[r²SCAN] Si (elemental silicon) (space group Fd-3m), full screw dislocation, Burgers vector 1/2⟨110⟩, line along ⟨110⟩, core structure: glide set, reconstructed with a double period, dipole array with cores 19 Å apart (remark: not checked against measurements): shortest Si-Si bond (at the core) = 2.29 Å, longest Si-Si bond (at the core) = 2.52 Å